Calculated properties

r2SCAN on r2SCAN+rVV10 geometries predicts that a surface Ti atom (bonded to 5 O, and to O of the adsorbate; 1.6 Å below the adsorbate-free surface's top heavy atom; one of 3 alike) beside intact adsorbed Hf(OMe)4 on hydroxylated (001) face of anatase-phase TiO2 bearing 4.7 terminal OH groups per square nanometer (adsorbed at an areal density of 0.78/nm²) (remark: the real surface's full reconstruction is left out) has a ground-state Bader charge of Ti of 2.33 e, a Ti Bader charge (core-hole state, incl. hole charge) of 2.11 e and a range of initial-state Ti 2p3/2 core-level shifts among like atoms (max − min) of 0.23 eV.